DFT results

Within scalar-relativistic LDA, an isolated pair of neutral N and Cd atoms (lowest electronic state found, relative to the separate atoms) (remark: not checked against measurements) is found to have an interaction energy (0.15 Å apart) of 10988.7 eV, an interaction energy (0.2 Å apart) of 6418.3 eV, an interaction energy (0.25 Å apart) of 3997.4 eV, an interaction energy (0.3 Å apart) of 2610.5 eV, an interaction energy (0.35 Å apart) of 1787.3 eV and an interaction energy (0.4 Å apart) of 1276.7 eV.
the barium–tantalum neutral-atom pair in isolation (lowest potential curve found, separated-atom asymptote set to zero) was studied in scalar-relativistic LDA (remark: not checked against measurements; lacks spin-orbit coupling, which matters here), where its interaction energy (2 Å apart) equals 1.711 eV, its interaction energy (2.2 Å apart) equals -0.768 eV, its interaction energy (2.4 Å apart) equals -1.779 eV and its interaction energy (2.6 Å apart) equals -2.223 eV.
Within scalar-relativistic CCSD(T), the barium–iridium neutral-atom pair in isolation (lowest potential curve found, separated-atom asymptote set to zero) (remark: not checked against measurements; less sure, as one determinant describes the pair poorly) is found to have an interaction energy (0.6 Å apart) of 2515.0 eV, an interaction energy (0.8 Å apart) of 869.2 eV and an interaction energy (0.9 Å apart) of 539.2 eV.
the titanium–gold neutral-atom pair in isolation (lowest potential curve found, separated-atom asymptote set to zero) was studied in scalar-relativistic r2SCAN (remark: not checked against measurements), where its interaction energy (0.7 Å apart) equals 718.0 eV, its interaction energy (0.8 Å apart) equals 417.5 eV and its interaction energy (0.9 Å apart) equals 251.2 eV.
Within scalar-relativistic CCSD(T), the scandium–arsenic neutral-atom pair in isolation (lowest potential curve found, separated-atom asymptote set to zero) (remark: not checked against measurements) is found to have an interaction energy (1.2 Å apart) of 47.33 eV, an interaction energy (1.4 Å apart) of 20.23 eV, an interaction energy (1.5 Å apart) of 12.87 eV, an interaction energy (1.6 Å apart) of 7.893 eV, an interaction energy (1.8 Å apart) of 1.802 eV and an interaction energy (2 Å apart) of -1.028 eV.
the boron–copper neutral-atom pair in isolation (lowest potential curve found, separated-atom asymptote set to zero) was studied in scalar-relativistic ωB97M-V (remark: not checked against measurements), where its interaction energy (0.8 Å apart) equals 53.16 eV, its interaction energy (0.9 Å apart) equals 31.48 eV, its interaction energy (1 Å apart) equals 18.94 eV, its interaction energy (1.1 Å apart) equals 11.22 eV, its interaction energy (1.2 Å apart) equals 6.283 eV and its interaction energy (1.3 Å apart) equals 2.949 eV.
Within scalar-relativistic Hartree-Fock, an isolated pair of neutral Cr and Tl atoms (lowest electronic state found, relative to the separate atoms) (remark: not checked against measurements) is found to have an interaction energy (0.7 Å apart) of 775.9 eV, an interaction energy (0.8 Å apart) of 460.5 eV and an interaction energy (0.9 Å apart) of 287.6 eV.
the krypton–hafnium neutral-atom pair in isolation (lowest potential curve found, separated-atom asymptote set to zero) was studied in scalar-relativistic Hartree-Fock (remark: not checked against measurements), where its interaction energy (0.8 Å apart) equals 541.2 eV, its interaction energy (0.9 Å apart) equals 340.7 eV and its interaction energy (1 Å apart) equals 221.0 eV.
the zinc–thallium neutral-atom pair in isolation (lowest potential curve found, separated-atom asymptote set to zero) was studied in scalar-relativistic ωB97M-V (remark: not checked against measurements; lacks spin-orbit coupling, which matters here), where its interaction energy (1.1 Å apart) equals 130.8 eV, its interaction energy (1.2 Å apart) equals 83.60 eV, its interaction energy (1.3 Å apart) equals 54.02 eV, its interaction energy (1.4 Å apart) equals 35.33 eV, its interaction energy (1.5 Å apart) equals 23.12 eV and its interaction energy (1.6 Å apart) equals 15.19 eV.
an isolated pair of neutral B and Ne atoms (lowest electronic state found, relative to the separate atoms) was studied in scalar-relativistic PBE0 (remark: not checked against measurements), where its interaction energy (1.2 Å apart) equals 4.532 eV, its interaction energy (1.3 Å apart) equals 3.268 eV, its interaction energy (1.4 Å apart) equals 2.433 eV, its interaction energy (1.5 Å apart) equals 1.838 eV, its interaction energy (1.6 Å apart) equals 1.391 eV and its interaction energy (1.8 Å apart) equals 0.778 eV.
Within scalar-relativistic Hartree-Fock, the hafnium–lead neutral-atom pair in isolation (lowest potential curve found, separated-atom asymptote set to zero) (remark: not checked against measurements) is found to have an interaction energy (0.45 Å apart) of 7797.8 eV, an interaction energy (0.5 Å apart) of 5452.0 eV, an interaction energy (0.6 Å apart) of 2792.7 eV, an interaction energy (0.7 Å apart) of 1549.5 eV, an interaction energy (0.8 Å apart) of 901.0 eV and an interaction energy (0.9 Å apart) of 544.1 eV.
Within scalar-relativistic MP2, the magnesium–selenium neutral-atom pair in isolation (lowest potential curve found, separated-atom asymptote set to zero) (remark: not checked against measurements) is found to have an interaction energy (1.8 Å apart) of 0.404 eV, an interaction energy (2 Å apart) of -1.464 eV and an interaction energy (2.2 Å apart) of -1.998 eV.
Within scalar-relativistic PBE0, the xenon–hafnium neutral-atom pair in isolation (lowest potential curve found, separated-atom asymptote set to zero) (remark: not checked against measurements; lacks spin-orbit coupling, which matters here) is found to have an interaction energy (3.25 Å apart) of 0.152 eV and an interaction energy (3.5 Å apart) of 0.092 eV.
the nickel–thallium neutral-atom pair in isolation (lowest potential curve found, separated-atom asymptote set to zero) was studied in scalar-relativistic ωB97M-V (remark: not checked against measurements), where its interaction energy (0.35 Å apart) equals 7991.8 eV, its interaction energy (0.4 Å apart) equals 5457.2 eV, its interaction energy (0.45 Å apart) equals 3856.1 eV, its interaction energy (0.5 Å apart) equals 2780.7 eV, its interaction energy (0.6 Å apart) equals 1472.8 eV and its interaction energy (0.7 Å apart) equals 815.9 eV.
Within scalar-relativistic CCSD(T), an isolated pair of neutral Zn and Te atoms (lowest electronic state found, relative to the separate atoms) (remark: not checked against measurements) is found to have an interaction energy (0.7 Å apart) of 739.4 eV, an interaction energy (0.8 Å apart) of 451.4 eV, an interaction energy (0.9 Å apart) of 273.9 eV, an interaction energy (1 Å apart) of 166.6 eV, an interaction energy (1.1 Å apart) of 102.9 eV and an interaction energy (1.2 Å apart) of 64.72 eV.
Within scalar-relativistic r2SCAN, the beryllium–rubidium neutral-atom pair in isolation (lowest potential curve found, separated-atom asymptote set to zero) (remark: not checked against measurements) is found to have an interaction energy (0.1 Å apart) of 10254.6 eV, an interaction energy (0.125 Å apart) of 7095.8 eV, an interaction energy (0.15 Å apart) of 5128.5 eV, an interaction energy (0.2 Å apart) of 2951.6 eV, an interaction energy (0.25 Å apart) of 1887.3 eV and an interaction energy (0.3 Å apart) of 1302.6 eV.
the barium–lutetium neutral-atom pair in isolation (lowest potential curve found, separated-atom asymptote set to zero) was studied in scalar-relativistic LDA (remark: not checked against measurements), where its interaction energy (2.6 Å apart) equals -0.415 eV and its interaction energy (2.8 Å apart) equals -0.786 eV.
Within scalar-relativistic MP2, the aluminum–iridium neutral-atom pair in isolation (lowest potential curve found, separated-atom asymptote set to zero) (remark: not checked against measurements; lacks spin-orbit coupling, which matters here) is found to have an interaction energy (0.9 Å apart) of 181.0 eV, an interaction energy (1 Å apart) of 113.2 eV, an interaction energy (1.1 Å apart) of 70.82 eV, an interaction energy (1.2 Å apart) of 43.86 eV, an interaction energy (1.3 Å apart) of 26.78 eV and an interaction energy (1.4 Å apart) of 15.45 eV.
the fluorine–niobium neutral-atom pair in isolation (lowest potential curve found, separated-atom asymptote set to zero) was studied in scalar-relativistic CCSD(T) (remark: not checked against measurements), where its interaction energy (0.7 Å apart) equals 236.6 eV, its interaction energy (0.8 Å apart) equals 133.4 eV, its interaction energy (0.9 Å apart) equals 76.99 eV, its interaction energy (1 Å apart) equals 44.74 eV, its interaction energy (1.1 Å apart) equals 25.19 eV and its interaction energy (1.2 Å apart) equals 12.86 eV.
the sulfur–scandium neutral-atom pair in isolation (lowest potential curve found, separated-atom asymptote set to zero) was studied in scalar-relativistic LDA (remark: not checked against measurements), where its interaction energy (0.45 Å apart) equals 1010.7 eV, its interaction energy (0.5 Å apart) equals 758.8 eV, its interaction energy (0.6 Å apart) equals 457.4 eV, its interaction energy (0.7 Å apart) equals 295.5 eV, its interaction energy (0.8 Å apart) equals 188.9 eV and its interaction energy (0.9 Å apart) equals 116.4 eV.
the germanium–rhenium neutral-atom pair in isolation (lowest potential curve found, separated-atom asymptote set to zero) was studied in scalar-relativistic LDA (remark: not checked against measurements), where its interaction energy (0.8 Å apart) equals 470.9 eV and its interaction energy (0.9 Å apart) equals 284.6 eV.
Within scalar-relativistic PBE0, the technetium–hafnium neutral-atom pair in isolation (lowest potential curve found, separated-atom asymptote set to zero) (remark: not checked against measurements) is found to have an interaction energy (0.35 Å apart) of 10334.8 eV, an interaction energy (0.4 Å apart) of 7068.6 eV, an interaction energy (0.45 Å apart) of 4942.6 eV, an interaction energy (0.5 Å apart) of 3468.0 eV, an interaction energy (0.6 Å apart) of 1818.7 eV and an interaction energy (0.7 Å apart) of 1028.4 eV.
an isolated pair of neutral Ca and W atoms (lowest electronic state found, relative to the separate atoms) was studied in scalar-relativistic r2SCAN (remark: not checked against measurements; lacks spin-orbit coupling, which matters here), where its interaction energy (1 Å apart) equals 139.8 eV, its interaction energy (1.1 Å apart) equals 89.03 eV, its interaction energy (1.2 Å apart) equals 57.79 eV, its interaction energy (1.3 Å apart) equals 37.39 eV, its interaction energy (1.4 Å apart) equals 23.70 eV and its interaction energy (1.5 Å apart) equals 14.76 eV.
Within scalar-relativistic PBE0, the hydrogen–phosphorus neutral-atom pair in isolation (lowest potential curve found, separated-atom asymptote set to zero) (remark: not checked against measurements) is found to have an interaction energy (0.6 Å apart) of 34.99 eV, an interaction energy (0.7 Å apart) of 19.62 eV, an interaction energy (0.8 Å apart) of 10.12 eV, an interaction energy (0.9 Å apart) of 4.297 eV, an interaction energy (1 Å apart) of 0.775 eV and an interaction energy (1.1 Å apart) of -1.295 eV.